First-principles data

free-standing ZrO2 slab (parent phase: monoclinic P21/c, orientation: (111), cation layers: 6), bare, Si_Zr doping, 1 per 49 Å² cell, dopants in the topmost cation layer / r2SCAN on r2SCAN+rVV10 geometries (remark: the same calculation in r2SCAN+rVV10 missed its lab check) / silicon segregation energy ΔE_seg (zero at the film center, negative = more stable) -1.597 eV per Si
free-standing (100) slab of polar orthorhombic (Pca21) HfO2 with 6 cation layers, polar axis c, 1×2 cell, bare surfaces, 1 Si substituting for Hf per 51 Å² cell, dopants in the second cation layer / one-shot HSE06 on r2SCAN+rVV10 orbitals and geometries (remark: the same calculation in r2SCAN+rVV10 missed its lab check; the doped film is only metastable; includes the doped film's leaving its phase with the dopants in the middle) / silicon segregation energy ΔE_seg (zero at the film center, negative = more stable) 0.306 eV per Si